RPBE ΔSCF on r2SCAN+rVV10 geometries predicts that a surface Ru atom (bonded to 9 Ru, and to W of the adsorbate; level with the adsorbate-free surface's top heavy atom; one of 2 alike) beside the adsorbed product of the step WCl4* → WCl3* + Cl* (earlier: WCl5 dissociates at its bond to Cl) on bare Ru(0001) surface (surface coverage 0.99 nm⁻²) (remark: its lab check passed, but had no case like this; the product may have lower forms) has a Ru 3d5/2 core-level binding energy relative to EF (calibrated against one experimental peak) of 279.74 eV and a Ru 3d5/2 chemical shift referenced to the substrate's own Ru 3d5/2 line of -0.26 eV.